Q: What does ωB97M-V//r²SCAN+rVV10 give for the reaction N-H* + HfCp2Cl2 → N-Hf(C5H5)2Cl* + HCl (HfCp2Cl2 = dichlorobis(cyclopentadienyl)hafnium) on amorphous Si3N4, surface groups: 4.3 NH2/nm² + 4.3 NH/nm² (1.16 nm² cell) (remark: not checked against measurements; its edge-sharing tetrahedra may be unusually reactive; one patch of a glass that a learned potential made; the adsorbed by-product has given its proton to another atom; the slab has a lower form)?
A: The reaction energy from the separated reactants to the adsorbed products is -0.80 eV and the desorption energy E_des of the gas-phase product is 1.23 eV.

Q: What does RPBE//r²SCAN+rVV10 give for the reaction Cl* + H* → HCl(g) (recombinative desorption) at neighbouring atoms of two dimers in one row (Si-Cl and Si-H) on otherwise H-covered Si(001)-2×1, with one Sb atom just under the site (2.36 nm² cell) (remark: not checked against measurements; its electronic state is in doubt)?
A: The ΔE_rxn (separated products) is 1.60 eV and the desorption energy E_des (gaseous product) is -0.24 eV.

Q: What does optB88-vdW//r²SCAN+rVV10 give for the reaction butanal → C4H7O* + H* (by C-H scission) on bare Mo(110) slab (1.12 nm² cell) (remark: not checked against measurements)?
A: The reaction energy from the separated reactants to the adsorbed products is -2.48 eV.

Q: What does RPBE//rev-vdW-DF2 give for the reaction CuCl* + Al* → AlCl* + Cu* on Al-terminated θ-CuAl2(001) (remark: this method puts whole depositions too far uphill; the surface itself rearranges)?
A: The reaction energy for separately adsorbed reactants and products is 0.39 eV.